First-principles data

Sc4CSb2 (I4/mmm) was studied in OFR2, where its atomic volume equals 20.5 Å^3/atom.

La3Rh2NiSn3 (P-62m) was studied in MACE-MPA-0 (machine-learned potential), where its formation energy equals -0.83 eV per atom.

Co2Al2Cu3 (I4mm) was studied in r2SCAN, where its D_calc equals 7.277 g/cm3, its nearest-neighbor distance averaged over all atoms equals 2.466 Å, its length of lattice vector a equals 2.861 Å, its unit-cell edge length c equals 20.21 Å and its mean distance d_avg of the 12 nearest atoms from the Al site equals 2.603 Å.

Within HSE06, Y2BiO2 (I4/mmm) (at 7.5 GPa) is found to have a density of electronic states g(E) within roughly 0.2 eV on either side of the Fermi level of 0.097 states/eV per atom.

hexagonal SrNiO3 (P63/mmc) (+2.4% biaxial strain in the (11-20) plane) was studied in r2SCAN, where its strain energy Es equals 10.21 meV per atom and its direction-averaged in-plane stress σip (positive for tension) equals 5.517 GPa.

CsTiSe2 (C2/c) (-3% equibiaxial strain in (100)) was studied in MGGAC, where its magnetic moment per atom equals 0.25 μB/atom.

GeSe2 (Fdd2) (strained +1.8% in shear between [100] and [010]) was studied in HSE06, where its calculated electronic band gap equals 2.54 eV. Measurements on unstrained GeSe2 (amorphous) find an optical gap of 2.18 eV (298 K, Tauc gap).

Within r2SCAN, Pd4CuIn5 (P3m1) is found to have a D_calc of 9.444 g/cm3, a nearest-neighbor distance averaged over all atoms of 2.720 Å, a length of lattice vector a of 3.226 Å, a unit-cell edge length c of 20.74 Å and a mean distance d_avg of the 12 nearest atoms from the Pd site of 2.985 Å.

LiAgScAlSe4 (Aem2) was studied in PET-MAD-S 1.6 (machine-learned potential), where its bulk modulus equals 40 GPa.

Within HSE06, stannite Cu2HgGeS4 ((100)-plane biaxial strain: +2%, cell clamped out of plane) is found to have a calculated minimum direct band gap of 1.073 eV, a strain energy Es of 7.284 meV per atom and a direction-averaged in-plane stress σip (positive for tension) of 2.766 GPa. Experiment gives unstrained Cu2HgGeS4 (high-temperature orthorhombic, Pmn21) a band gap of 1.6 eV.

Within PBEsol, VSn2 (Fddd) is found to have a density of electronic states g(E) within roughly 0.4 eV on either side of the Fermi level of 0.690 states/eV per atom, a Voigt–Reuss–Hill shear modulus of 58.68 GPa, a polycrystalline Young's modulus (Hill) of 148.9 GPa, an isotropic Poisson ratio (VRH) of 0.269, a longitudinal wave speed cL in a polycrystal of 4.781 km s⁻¹ and an isotropic aggregate VS of 2.687 km s⁻¹.

Within WC, WTiSi2C4 (P3m1) (P3m1 order with 20% unlike pairs) is found to have a calculated electronic band gap of 0.00 eV.